Calculated properties

GaInS3 in Cmc2_1, no. 36, +0.5% uniaxial strain parallel to [001] | r2SCAN+D3(BJ) | longest center-to-vertex distance in the In coordination polyhedron: 2.678 Å | mean lateral strain ε_lat: -0.111 %
Hf2InTe4 in P2/m, no. 10, +3% uniaxial strain parallel to [010] | r2SCAN meta-GGA | longest center-to-vertex distance in the In coordination polyhedron: 3.458 Å | mean lateral strain ε_lat: -0.706 %
BiIn2IrO8 in Cmmm, no. 65 | r2SCAN meta-GGA | longest center-to-vertex distance in the In coordination polyhedron: 2.188 Å
Ag13In3 in Amm2, no. 38 | r2SCAN meta-GGA | longest center-to-vertex distance in the In coordination polyhedron: 3.129 Å
Al8Fe9In4 in P1, no. 1, (100) in-plane biaxial strain of +2.25% | DFT (PBEsol) | longest center-to-vertex distance in the In coordination polyhedron: 3.297 Å | strain perpendicular to the (100) plane: -1.550 %
AsB3InP3 in Cm, no. 8, (001) in-plane biaxial strain of -1% | r2SCAN meta-GGA | longest center-to-vertex distance in the In coordination polyhedron: 2.439 Å | strain perpendicular to the (001) plane: 0.963 %
Cs2InSb in P2_1/m, no. 11, -0.5% uniaxial strain parallel to [010] | HSE06 hybrid DFT | longest center-to-vertex distance in the In coordination polyhedron: 2.923 Å | mean lateral strain ε_lat: 0.114 %
Au4BiIn2Sb in Amm2, no. 38, +1.6% uniaxial strain parallel to [010] | r2SCAN meta-GGA | longest center-to-vertex distance in the In coordination polyhedron: 3.254 Å | mean lateral strain ε_lat: -0.662 %
InN8Sc6Y in C2/m, no. 12, (001) in-plane biaxial strain of +2% | r2SCAN meta-GGA | longest center-to-vertex distance in the In coordination polyhedron: 2.435 Å | strain perpendicular to the (001) plane: -1.066 %
In2NZn in Cmcm, no. 63 | r2SCAN meta-GGA | longest center-to-vertex distance in the In coordination polyhedron: 2.704 Å
Ge2In4La3 in C2/m, no. 12, (001) in-plane biaxial strain of -3% | r2SCAN meta-GGA | longest center-to-vertex distance in the In coordination polyhedron: 2.808 Å | strain perpendicular to the (001) plane: 0.801 %